Within PBEsol, (10-16)[1-210] symmetric tilt grain boundary in hcp Hf (remark: the same calculation in r2SCAN missed its lab check) is found to have a grain-boundary energy, γGB of 0.889 J m-2.
Within r2SCAN, the Σ9 (771)/(-5-57)[1-10] asymmetric tilt grain boundary in rock-salt MgO (remark: not checked against measurements) is found to have a grain-boundary energy, γGB of 2.674 J m-2 and an excess volume per unit area of 0.63 Å.
the Σ3 (110) twist grain boundary in fcc Au was studied in PBEsol (remark: the same calculation in r2SCAN missed its lab check), where its grain-boundary energy, γGB equals 0.416 J m-2.